Crystal & Space group & Method & Remark & Result \\
\hline
tetragonal AsBiOSr$_4$ & I4mm & r2SCAN-L & - & computed VBM–CBM gap 1.36 eV \\
tetragonal Au$_2$CdNb & P4/mmm & HSE06 & without LO-TO splitting & highest optical phonon frequency at Γ 186 cm-1 \\